| Formula | Symmetry | Method | Excess of the smallest direct bandgap over the fundamental bandgap at the DD-r2SCANH level [eV] |
|---|---|---|---|
| HgCu2SiS4 | Pmn21 | DD-r²SCANH with spin-orbit coupling | 0.00 |
| α-PbO2-type titania | - | DD-r²SCANH | 0.04 |
| Mg2P2Se6 | R-3 | DD-r²SCANH with spin-orbit coupling | 0.00 |
| CaBi2Nb2O9 (bismuth calcium niobate) | Cmc21 | DD-r²SCANH with spin-orbit coupling | 0.00 |